revTPSS predicts that SnGeSe2Te2 in P1 has an onset of strong absorption (10 per μm) of 1.416 eV, a reflectance at 589 nm of 35.87 %, a refractive index at 589 nm of 3.230, an extinction coefficient at 589 nm of 1.502, a refractive index at 193 nm of 1.385 and an extinction coefficient at 193 nm of 1.940.

r²SCAN predicts that RbKNaReO4 in I-4, No. 82 (remark: doubtful) has a hole mass (harmonic mean over directions) of 7.316 m_e.

GGA-PBEsol predicts that the (001) surface of Li2Cu2TiS4 in I-42m (16.8 Å film) has an electron affinity of 2.13 eV.

MACE-MPA-0 (machine-learned potential) gives Pt2Pd7 in P-31m, No. 162 a lowest optical phonon at the zone centre (negative if imaginary) of 73.17 cm⁻¹.